Task: estimate the PET-OMat-S (machine-learned potential) result for the (110) surface of tetragonal zircon BiVO4 (I41/amd) (5.2 Å film).
Answer: surface energy 0.41 J/m²

Q: What does MS2 give for the (1 1 0) face of aluminum nitride (F-43m) (10.8-Å-thick slab) (remark: doubtful: it includes the strain energy of another functional's geometry)?
A: The surface energy is 2.51 J/m².

Q: What does PET-MAD-S 1.6 (machine-learned potential) give for the (1 1 1) face of L12 VIr3 (8.8-Å-thick slab)?
A: The surface energy is 2.71 J/m².

Q: What does LDA give for the (11-20) face of InGaPSb (R3m) (8.5-Å-thick slab) (remark: doubtful: it includes the strain energy of another functional's geometry)?
A: The surface energy is 0.68 J/m².

Q: What does SevenNet-0 (machine-learned potential) give for the (11-20) face of L11 NiCu (5.0-Å-thick slab)?
A: The surface energy is 1.77 J/m².

Q: What does PET-MAD-S 1.6 (machine-learned potential) give for the (1 0 0) face of gallium antimonide (I-4m2) (13.6-Å-thick slab)?
A: The surface energy is 0.44 J/m².

Q: What does PBE give for the (0 0 1) face of CoNiSi4 (C2/m) (12.9-Å-thick slab) (remark: doubtful: it includes the strain energy of another functional's geometry)?
A: The surface energy is 1.73 J/m².

Q: What does PET-MAD-S 1.6 (machine-learned potential) give for the (001) surface of NbW (P21/m) (21.2 Å film)?
A: The surface energy is 2.86 J/m².

Experimentally, TiO2 (rutile, P42/mnm) has a mean surface energy of 2.2 J/m² (anhydrous surface).
Task: estimate the PBE result for the (1 0 0) face of titanium dioxide-II (Pbcn) (9.2-Å-thick slab).
Answer: surface energy 1.08 J/m²

Task: estimate the SevenNet-l3i5 (machine-learned potential) result for the (1 0 0) face of DyCoSi (Pnma) (3.5-Å-thick slab).
Answer: surface energy 1.41 J/m²

Task: estimate the MACE-MPA-0 (machine-learned potential) result for the (1 0 0) face of RuAsN (Pmn21) (4.2-Å-thick slab).
Answer: surface energy 0.73 J/m²

Task: estimate the PBEsol result for the (1 1 1) face of L12 PtCu3 (6.5-Å-thick slab) (remark: doubtful: it includes the strain energy of another functional's geometry).
Answer: surface energy 1.73 J/m²

Q: What does PW91 give for the (10-10) surface of ZnSiCl6 (R-3) (5.3 Å film) (remark: doubtful: it includes the strain energy of another functional's geometry)?
A: The surface energy is -0.35 J/m².

Task: estimate the PBEsol result for the (1 0 0) face of Co2NiSi6 (Immm) (5.7-Å-thick slab).
Answer: surface energy 1.91 J/m²

Q: What does PBEsol give for the (100) surface of LaPd2Al2 (P4/nmm) (4.4 Å film)?
A: The surface energy is 1.31 J/m².

Q: What does r²SCAN give for the (010) surface of VWSi4 (Cmmm) (3.9 Å film) (remark: doubtful: it includes the strain energy of another functional's geometry)?
A: The surface energy is 2.42 J/m².